Computed values

crystal	space group	theory	result
ScCuGa	P-6m2	r²SCAN	⟨q_Bader⟩(Sc) 1.56 e; ⟨q_Bader⟩(Cu) -0.80 e; ⟨q_Bader⟩(Ga) -0.77 e
K2NpHfO6	Fm-3m	HSE	calculated band-gap energy 3.71 eV
C20H15FN2O2	P-1	r2SCAN+rVV10	DOS effective mass md* of the conduction band 12 m0; Nc at 300 K 1.1e+21 cm^-3; energy of the next conduction band above the lowest one 0.00 eV; hole mass 9.6 m0; density-of-states mass md* for holes 5.6 m0; effective valence band density of states (300 K) 3.4e+20 cm^-3
KNpVCl6	P-31c	r2SCAN+U+rVV10 shifted to the HSE06 gap	ordinary index no at 589 nm (E ⊥ c) 1.73; c-axis refractive index at 589 nm 1.68
Sr2ScSnO6	Fm-3m	r²SCAN	n(Sc 3d) per atom summed over filled states 1.3; occupied Sc 3d band center relative to the Fermi level -2.38 eV; n(Sn 5s) per atom summed over filled states 0.6; occupied Sn 5s band center relative to the Fermi level -5.88 eV; n(Sn 5p) per atom summed over filled states 0.9; occupied Sn 5p band center relative to the Fermi level -3.48 eV
C8H12BGaIN4S2	C2/m	r2SCAN+rVV10 shifted to the HSE06 gap	static refractive index n(0) 1.90; high-frequency dielectric constant 3.60; index of refraction at 589 nm 1.96; birefringence in the long-wavelength limit 0.268; birefringence Δn at 589 nm 0.299; νd 18
Cu2MnBr8	P-1	r2SCAN+U+rVV10 shifted to the HSE06 gap	refractive index at 589 nm in a direction 56° from the a axis 1.91; refractive index for 589 nm light polarised at an angle of 39° to the b-axis 1.92; refractive index at 589 nm in a direction 41° from the a axis 2.70
Ba2NbF8	Cm	r²SCAN	c-axis electron effective mass 9.1 m0
LaWFe11	Imm2	r²SCAN	C11 249 GPa; C12 86.6 GPa; C13 81.7 GPa; C22 223 GPa; C23 66.8 GPa; C33 240 GPa
NbVNi2	P4/mmm	r²SCAN	E_form -0.14 eV/atom
Mg2CoIrAs2	Ibam	r²SCAN	ρλ along the worst axis 57.8 ×10⁻¹⁶ Ω m²
Na4CoCr3O8	C2/m	r2SCAN+U	V/N 10.0 Å3/atom